Computed values

formula, symmetry, theory, remark, top zone-centre optical mode [cm-1]
Ba(O2)3, C2/c, r2SCAN, without LO-TO splitting, 1389
hexagonal indium phosphite (In2(HPO3)3), "P63/m, hexagonal", r2SCAN, without LO-TO splitting, 2514
orthorhombic BaDyCuTe3, "Cmcm, orthorhombic", r2SCAN+rVV10, without LO-TO splitting, 152
orthorhombic ErNiSi3, "Cmmm, orthorhombic", r2SCAN, without LO-TO splitting, 483
tetragonal MgCdS2, "I41/amd, tetragonal", r2SCAN, without LO-TO splitting, 284
TaO, Pm-3m, r2SCAN, without LO-TO splitting, 519
RbFe2S3, Cmcm, r2SCAN, without LO-TO splitting, 408
orthorhombic MgGeN2, Pna21, r2SCAN, without LO-TO splitting, 793
CaNiRuO6, C2, r2SCAN+U, without LO-TO splitting, 710
Ba2ErRuO6, Fm-3m, r2SCAN, without LO-TO splitting, 775
triclinic Ti3TeO8, "P1, triclinic", r2SCAN, without LO-TO splitting, 935
tetragonal SrCaO2, "I41/amd, tetragonal", r2SCAN, without LO-TO splitting, 359
trigonal In2AlF9, "P321, trigonal", r2SCAN, without LO-TO splitting, 687
LaCr4Se8, R-3m, r2SCAN, without LO-TO splitting, 268
trigonal SrNbSbO6, "P-31c, trigonal", r2SCAN, without LO-TO splitting, 715
rhombohedral Mn3PS8, "R-3m, rhombohedral", r2SCAN+rVV10, without LO-TO splitting, 427